We ran r²SCAN ΔSCF on a Ga atom (neighbours O at 1.90, 1.91, 1.91 and 2.01 Å; H at 1.73 Å; nearest metal Zn at 3.05 Å; 1.73 Å from the defect) at an O vacancy holding one H (charge +1; as H on metal; the missing O was bonded to 3 In and 1 Ga; nearest metals Ga at 1.9 Å, In at 2.2 Å, In at 2.4 Å, In at 2.6 Å and Ga at 3.6 Å) in InGaZnO4 in the amorphous state (remark: not checked against measurements; a learned potential made the glass; without the cell's charged background, about 0.2 eV higher per unit of positive charge) and found that its core-level Ga 2p binding-energy shift (relative to its element's mean in the defect-free film) is 0.51 eV.